PET-MAD-S 1.6 (machine-learned potential) run on Cu₄CdCa (F-43m, #216) finished: longitudinal speed of sound in a polycrystal = 4.162 km/s, transverse speed of sound in a polycrystal = 2.184 km/s, elastic Debye temperature = 292.6 K
HSE06 hybrid DFT run on Mo₃CrNb₂ (R-3m, #166) finished: longitudinal speed of sound in a polycrystal = 5.996 km/s, transverse speed of sound in a polycrystal = 2.589 km/s, elastic Debye temperature = 345.2 K
SevenNet-l3i5 (machine-learned potential) run on CoAlSb (F-43m) finished: longitudinal speed of sound in a polycrystal = 4.977 km/s, transverse speed of sound in a polycrystal = 2.284 km/s, elastic Debye temperature = 297.4 K
PET-OMAD-S (machine-learned potential) run on MgAgAs-type PtTiGe finished: longitudinal speed of sound in a polycrystal = 4.798 km/s, transverse speed of sound in a polycrystal = 2.398 km/s, elastic Debye temperature = 309.9 K